Formula	Symmetry	System	Method	Remark	Reciprocal of the direction-averaged inverse hole effective mass [m₀]
tetragonal ordered Ba0.5Sr0.5HfO3	P4/mmm, tetragonal	(100)-plane biaxial strain: +1%	PBEsol	doubtful	1.204